{"formula": "InGaZnO4 (amorphous, low density, 5.24 g/cm³)", "case": "O atom (bonded to 2 In and 1 Ga; 2.98 Å from the defect) at an O vacancy holding one H (charge +1; as H on metal; the missing O was bonded to 2 Ga and 1 Zn; nearest metals Ga at 1.8 Å, Ga at 2.1 Å, Zn at 2.7 Å, In at 3.6 Å and In at 3.9 Å)", "xc": "LAK on r2SCAN geometries", "remark": "such values missed their lab check; a learned potential made the glass", "C_Q(¹⁷O) [MHz]": 3.94}